{"compound": "Na3AgH4", "space_group": "Pmn21", "method": "r2SCAN", "c-axis electron effective mass [m₀]": 0.43, "electron effective mass along [100] [m₀]": 0.62, "effective electron mass in the b direction [m₀]": 2.5}
{"compound": "Sr7Hf(BO3)6", "space_group": "R-3, No. 148", "method": "r2SCAN", "electron effective mass in the ab plane [m₀]": 0.68, "c-axis electron effective mass [m₀]": 0.84}
{"compound": "CsAuBrCl2", "space_group": "I4/mmm, No. 139", "method": "r2SCAN+rVV10", "electron effective mass in the ab plane [m₀]": 0.18}
{"compound": "Pb4SnS5", "space_group": "I4/mmm, No. 139", "method": "r2SCAN+rVV10", "electron effective mass in the ab plane [m₀]": 0.17, "c-axis electron effective mass [m₀]": 0.16}
{"compound": "Na2NpO2Br4", "space_group": "C2/m, No. 12", "method": "r2SCAN+rVV10", "electron m* at 18° relative to [101] [m₀]": 17}
{"compound": "Cs2TeBr2F4", "space_group": "I4/mmm, No. 139", "method": "r2SCAN+rVV10", "c-axis electron effective mass [m₀]": 0.26}
{"compound": "Ba3GeN", "space_group": "C2/m, No. 12", "method": "r2SCAN+rVV10", "electron effective mass at 15° from c* [m₀]": 0.41, "effective electron mass in the b direction [m₀]": 0.46, "m_e* at 15° from a [m₀]": 2.8}
{"compound": "Sr2LaTa3O11", "space_group": "Immm, No. 71", "method": "r2SCAN", "electron effective mass along [100] [m₀]": 0.69, "effective electron mass in the b direction [m₀]": 3.2, "c-axis electron effective mass [m₀]": 5.7}